Computed values

formula & case & theory & remark & E$_{kin}$ of the projectile at 1.3 fs [eV] & E$_{kin}$ of the projectile at 11.6 fs [eV] & E$_{kin}$ of the projectile at 22.3 fs [eV] & E$_{kin}$ of the projectile at 33.3 fs [eV] & E$_{kin}$ of the projectile at 44.9 fs [eV] & E$_{kin}$ of the projectile at 57.9 fs [eV] \\
\hline
initially bare Si(100), with buckled dimers (p(2×2)), after adding 10.2 Cl per nm² & one impact of a neutral 25 eV Xe atom, incident along the normal, on a line that passes 1.55 Å from Cl 0.7 Å below the top and 1.81 Å from Cl 1.9 Å below the top, slab at 0 K, depths below the host's highest atom, negative above it & r2SCAN molecular dynamics & one trajectory, not a mean & 25.03 & 24.97 & 24.53 & 22.67 & 18.66 & 15.22 \\